single Zn adatom on clean AlN(10-10) by r2SCAN+rVV10 (remark: this method missed its lab check on metal adatoms) => adatom adsorption energy E_ads (gas-phase atom as zero, negative if bound) -1.078 eV
individual Bi atom on the (100) surface of Cu by PBEsol (remark: the same calculation in r2SCAN+rVV10 missed its lab check on metal adatoms) => adatom adsorption energy E_ads (gas-phase atom as zero, negative if bound) -3.662 eV
individual Fe atom on the (0001) surface of Os by RPBE (remark: the same calculation in r2SCAN+rVV10 missed its lab check on metal adatoms) => adatom adsorption energy E_ads (gas-phase atom as zero, negative if bound) -4.030 eV
individual Bi atom on the (0001) surface of Zr by r2SCAN+rVV10 (remark: this method missed its lab check on metal adatoms; the slab's magnetism may be an artefact) => adatom adsorption energy E_ads (gas-phase atom as zero, negative if bound) -4.143 eV
single Sn adatom on clean ZrN(100) by r2SCAN+rVV10 (remark: this method missed its lab check on metal adatoms; the program warned about an electronic state) => adatom adsorption energy E_ads (gas-phase atom as zero, negative if bound) -3.886 eV
isolated Co_ad on Ag(111) (biaxial tension, ε = 1.5%) by PBEsol (remark: the same calculation in r2SCAN+rVV10 missed its lab check on metal adatoms) => adatom adsorption energy E_ads (gas-phase atom as zero, negative if bound) -2.776 eV
isolated Ge adatom on Cl-terminated Si(100)-(2×1) (one Cl per dimer atom) by PBEsol (remark: not checked against measurements; the adatom is metastable, as it's lower once it enters or rearranges the surface) => adatom adsorption energy E_ads (gas-phase atom as zero, negative if bound) -2.309 eV
single In adatom on clean MgO(100) by rev-vdW-DF2 (remark: the same calculation in r2SCAN+rVV10 missed its lab check on metal adatoms) => adatom adsorption energy E_ads (gas-phase atom as zero, negative if bound) -0.710 eV
a single Au adatom on monolayer 1T-ZrS2 by PBEsol (remark: the same calculation in r2SCAN+rVV10 missed its lab check on metal adatoms) => adatom adsorption energy E_ads (gas-phase atom as zero, negative if bound) -2.206 eV
individual Cl atom on the (111) surface of Rh by PBEsol (remark: not checked against measurements) => adatom adsorption energy E_ads (gas-phase atom as zero, negative if bound) -3.875 eV
individual B atom on the (111) surface of Al by RPBE (remark: not checked against measurements; the adatom is metastable, as it's lower once it enters or rearranges the surface) => adatom adsorption energy E_ads (gas-phase atom as zero, negative if bound) -4.377 eV
a single W adatom on one layer of pseudomorphic Ru on W(110) by r2SCAN+rVV10 (remark: this method missed its lab check on metal adatoms; a lower site may have been missed; the adatom is metastable, as it's lower once it enters or rearranges the surface; the slab's magnetism may be an artefact; the clean slab's structure differs between functionals; the added element's arrangement is assumed) => adatom adsorption energy E_ads (gas-phase atom as zero, negative if bound) -9.209 eV
lone Co adatom on the Pd-alloyed Mo(110) surface, with Pd in 25% of top-layer sites by PBEsol (remark: the same calculation in r2SCAN+rVV10 missed its lab check on metal adatoms; functionals disagree on its spin; the added element's arrangement is assumed) => adatom adsorption energy E_ads (gas-phase atom as zero, negative if bound) -5.121 eV
Sb on 1L 1T-HfS₂ (one adsorbed atom) by PBEsol (remark: not checked against measurements) => adatom adsorption energy E_ads (gas-phase atom as zero, negative if bound) -1.015 eV
lone Ru adatom on the Ge-alloyed Ta(110) surface, with Ge in 25% of top-layer sites by PBEsol (remark: the same calculation in r2SCAN+rVV10 missed its lab check on metal adatoms; the clean slab's structure differs between functionals; the added element's arrangement is assumed) => adatom adsorption energy E_ads (gas-phase atom as zero, negative if bound) -7.593 eV
isolated Re adatom on clean β-Mo₂N(001) by rev-vdW-DF2 (remark: the same calculation in r2SCAN+rVV10 missed its lab check on metal adatoms; the adatom is metastable, as it's lower once it enters or rearranges the surface; functionals disagree on its spin) => adatom adsorption energy E_ads (gas-phase atom as zero, negative if bound) -5.447 eV